DFT results

- C-type Y2O3, N replacing O next to Al replacing Y, charge +3, C1 symmetry, local vibrational mode: the 4th highest of 6, mainly a stretch of O-Al: r2SCAN (remark: its lab check passed, but had no case like this) ν_harm(¹⁵N) − ν_harm(¹⁴N) for isotopic substitution of the defect N -0.5 cm-1, ¹⁶O → ¹⁸O isotope shift of the harmonic frequency for an O atom 1.78 Å from the defect Al atom -15.6 cm-1